DFT results

Within r²SCAN+D3(BJ), Mg substituting for Na in NaLiBa2H6 in P4/mmm (1 in 4) (remark: doubtful) is found to have a net spin moment of the cell of 0.244 μB and a largest spin moment on one atom of 0.005 μB.